Simulation summary

Within r2SCAN meta-GGA, an O atom (bonded to 1 In, 2 Ga and 1 Zn; 3.12 Å from the defect) at an O vacancy holding one H (charge -1; as H on metal; the missing O was bonded to 1 In, 1 Ga and 1 Zn; nearest metals Zn at 1.6 Å, Ga at 2.1 Å, In at 2.7 Å, In at 3.6 Å and In at 3.7 Å) in low-density non-crystalline InGaZnO4 (mass density 5.24 g/cm³) (remark: such values missed their lab check; a learned potential made the glass; metals trap two of the electrons, and in HSE06 such forms are almost never as stable as charge +1; includes a lasting rearrangement of the glass) is found to have a ¹⁷O C_Q of 2.39 MHz and an EFG tensor asymmetry of 0.61.

An O atom (in CHO2; bonded to C, and to 2 Zn of the surface) of reacted HCOOH (split into CHO2 (on Zn) and H (on O)) on fluorinated wurtzite ZnO(10-10), with 11.9 F per nm² (surface coverage 0.75 nm⁻²) was studied in HSE06 ΔSCF on r²SCAN+rVV10 geometries (remark: not checked against measurements; the surface is metastable, as it has a lower form; other products may be lower), where its ΔE_B(O 1s) relative to C-bonded O in HCOOH gas equals 0.03 eV.

TiO2 in the rutile structure with Be on 1 of the Ti sites and 1 O site left vacant in 16 formula units (energetically preferred among sampled configurations, mechanically free, P1 structure) was studied in r²SCAN+rVV10 (remark: not checked against measurements; the rutile cell is partly reconstructed; the rutile cell can't hold a distortion that may lower it), where its ECoN(Be) equals 3.7, its maximum Be displacement from the ideal position equals 1.50 angstrom and its maximum O displacement from the ideal position equals 0.28 angstrom.

Within transition-state theory on optB88-vdW//r²SCAN+rVV10, the reaction [Cl]* + Ru(EtCp)2 → EtCp* + [Cl]Ru(EtCp) (Ru(EtCp)2 = bis(ethylcyclopentadienyl)ruthenium) at a full inhibitor layer of trichloro(propyl)silane (bound by Si(nPr)Cl3 → SiC3H7Cl2* + Cl*; 1.7 per nm²), less one molecule per cell, on TiN(100) (clean surface) (in-plane cell area 1.78 nm², pressure of the gas 10 Pa) (remark: not checked against measurements; no saddle was found; the products lie above the transition state; with estimated vibrations) is found to have a log10 of the site-normalised net rate (s⁻¹) at 150 °C, parallel reactions not considered of -35.2, a log10 of the site-normalised net rate (s⁻¹) at 250 °C, parallel reactions not considered of -25.2 and a log10 of the site-normalised net rate (s⁻¹) at 350 °C, parallel reactions not considered of -19.2.